compound; space group; theory; remark; bulk modulus B_0 [GPa]
tetragonal Mg2BaP2; I4/mmm; PET-OMAD-S (machine-learned potential); -; 46
Rb3BrI2; P-3m1; BLYP; -; 11
tetragonal Ta2ZrHfGe2; I4mm; PET-OMAD-S (machine-learned potential); -; 147
cubic Au2LiSi; Fm-3m; PBEsol; -; 111
Be4SeO3; P-43m; PET-OMat-S (machine-learned potential); -; 140
monoclinic AuAg2Pd3O6; P2/m; MACE-MPA-0 (machine-learned potential); -; 114
trigonal YLu5O9; P3m1; PET-OMAD-S+D3(BJ) (machine-learned potential); doubtful: it relaxed to a cell whose proportions differ from the given one's by over 8%; 161
cubic Al2IrRh; Fm-3m; PBEsol; -; 230
HfZr3Nb4N4; I4mm; MACE-MPA-0 (machine-learned potential); -; 228
trigonal SrBaLi2Sb2; P-3m1; PBEsol; -; 34
SrMgSb; I4/mmm; HSE06; -; 40
HfAuAl; F-43m; PET-OMat-S (machine-learned potential); -; 128